Formula	Case	Method	Remark	¹⁷O C_Q [MHz]
InGaZnO<sub>4</sub> with an amorphous structure	O atom (bonded to 1 In and 2 Ga; 2.76 Å from the defect) at an O vacancy holding two H (charge 0; as two H on metals; the missing O was bonded to 2 In and 1 Ga; nearest metals In at 2.0 Å, Ga at 2.0 Å, In at 2.9 Å, Ga at 3.6 Å and Ga at 3.9 Å)	HSE06 on r2SCAN geometries	such values missed their lab check; a learned potential made the glass; includes a lasting rearrangement of the glass	5.09